Simulation summary

rev-vdW-DF2 gives the reaction Sc(N(CH3)2)3* → Sc(N(CH3)2)2* + N(CH3)2* on Al/Sc-terminated Al3Sc(111) precovered with 3.4 CH3CH(CH2)CH3 per nm² (2.03 nm² of surface per periodic cell) (remark: the saddle has no imaginary mode on a rigid slab) a d(Sc–C) at the transition state for the bond being cleaved of 2.98 Å, a total net Bader charge of the adsorbed species in the TS geometry of -0.45 e and a ZPE correction to the forward barrier of 0.06 eV.